DFT results

| Compound | Symmetry | System | Functional | Remark | Result |
|---|---|---|---|---|---|
| Ba2MgF6 | P-3m1 | - | mBEEF | - | cell volume per atom 15 Å3/atom |
| Ag₂ZrF₆ | P3̄1m | - | HSE06 hybrid DFT | - | theoretical band-gap energy 4.6 eV |
| BaTiP₂ | R3̄m | on the lattice of BaZrP2 | vdW-DF-C09 | - | density of states N(E) averaged over approximately E_F ± 0.2 eV 0.276 states/eV per atom; average v_F 4.658 10⁵ m/s |
| B₅N₂P₂As | I4̄m2 | -1% uniaxial strain along [001] | r2SCAN50 | - | theoretical band-gap energy 3.4 eV |
| In2AlGaAs2Sb2 | Pm | on the lattice of In2AlGaP2Sb2 | DFT (PBEsol) | - | minimum optical phonon frequency ω_min at the Γ point (imaginary modes negative) 33.47 cm-1 |
| Ga₄BAs₅ | I4̄m2 | - | HSE06 hybrid DFT | - | a 3.868 Å; lattice parameter c 27.93 Å; mass per unit volume 5.281 g/cm³; average nearest-neighbor distance 2.367 Å; minimum distance from B to its nearest neighbors 2.231 Å; longest B bond length in the first coordination shell 2.231 Å |
| Hf3MoN4 | Pmm2 | - | DFT (PBEsol) | - | cell volume per atom 11 Å3/atom |
| Si₂TeS₃ | C2 | - | DFT-LDA | - | m_e* 0.50 m_0 |
| Ga4AlP4As | I-4m2 | - | GFN1-xTB (tight binding) | - | elastic stiffness c44 46.63 GPa; ν (Hill average) 0.268; H_V (empirical estimate) 5.536 GPa; v_L (polycrystal) 5.568 km/s; transverse acoustic velocity v_T in polycrystalline form 3.137 km/s; Debye temperature from elastic constants 368.1 K |
| CdHfN2 | R-3m | -0.8% biaxial strain in the (0001) plane | DFT (PBEsol) | doubtful: two programs disagree under PBEsol | static k value 60 |
| La₆Al₂O | Fm3̄m | +0.75% uniaxial strain along [110] | MACE-MPA-0 (machine-learned potential) | - | minimum optical phonon frequency ω_min at the Γ point (imaginary modes negative) 15.62 cm-1 |
| MgNb₂Ni₃ | P4/mmm | +1.6% biaxial strain in the (001) plane | HSEsol | - | theoretical band-gap energy 0.0 eV |